Calculated properties

At the HSE06 level, the (11-20) surface plane of trigonal Pb2CdSTe2 [No. 164] (slab thickness = 10.8 Å) shows a calculated smallest direct gap of 1.486 eV.
According to PBEsol, a neutral nickel monovacancy (V(Ni)) (site 1 of 2) in hexagonal Ni6InSb [No. 187] (24-atom simulation cell) has a density of electronic states g(E) within roughly 0.4 eV on either side of the Fermi level of 0.918 states/eV per atom.